Crystal, System, Theory, Remark, Energy change on adsorption of the intact molecule (negative if bound) [eV]
a-SiO2 slab with 4.1 surface OH per nm², "tetrakis(dimethylamido)hafnium adsorbed on a full inhibitor layer of 2,2,6,6-tetramethyl-3,5-heptanedione (enol) (bound by Hthd + OH* → C11H19O2* + H2O; 1.4 per nm²), A = 1.45 nm² per cell", r2SCAN+rVV10, not checked against measurements; one patch of a glass that a learned potential made; the reference layer relaxed to a lower form; the slab has a lower form, -0.90
amorphous Si3N4 surface with 4.3 NH2 nm⁻² and 4.3 NH nm⁻², "tetrakis(dimethylamido)hafnium adsorbed on a full inhibitor layer of butyltrihydroxysilane (bound by Si(nBu)(OH)3 + NH2* → SiC4H11O3* + NH3; 3.4 per nm²), A = 1.16 nm² per cell", r2SCAN+rVV10, not checked against measurements; one patch of a glass that a learned potential made; the slab has a lower form, -0.80
clean (100)-oriented TiN surface, "H2O adsorbed on a full inhibitor layer of ethanol (bound by EtOH → C2H5O* + ½ H2; 6.7 per nm²), A = 1.78 nm² per cell", rev-vdW-DF2//r2SCAN+rVV10, r2SCAN+rVV10 missed its lab check on layers' densities and losses; the reference surface relaxed to a lower form, -0.91
bare Ru(0001) surface, "H2 adsorbed on a full inhibitor layer of butanal (bound by butanal → C4H7O* + ½ H2; 3.8 per nm²), A = 1.57 nm² per cell", optB88-vdW//r2SCAN+rVV10, r2SCAN+rVV10 missed its lab check on layers' densities and losses; includes a rearrangement of the surface; the adsorbed molecule has a nearly broken bond, -0.10
a-Al2O3 slab with 7.2 surface OH per nm², "isopropoxodimethylaluminium adsorbed on a full inhibitor layer of acetic acid (bound by AcOH + OH* → C2H3O2* + H2O; 5.4 per nm²), A = 1.11 nm² per cell", rev-vdW-DF2//r2SCAN+rVV10, not checked against measurements; one patch of a glass that a learned potential made; the reference layer relaxed to a lower form; the slab has a lower form, -1.28
bare W(110) surface, "(cyclopentadienyl)trimethoxohafnium adsorbed on a full inhibitor layer of butanethiol (bound by BuSH → C4H9* + S* + ½ H2; 2.7 per nm²), less one molecule per cell,, A = 1.48 nm² per cell", optB88-vdW//r2SCAN+rVV10, not checked against measurements, -1.16